Within r2SCAN meta-GGA, BaSr2Br5Cl in Amm2 is found to have a volume per atom of 30.6 A^3/atom. monoclinic Sr2TaSbO6 in P2_1/c, No. 14 was studied in DD-r²SCANH with spin-orbit coupling, where its calculated bandgap equals 2.86 eV.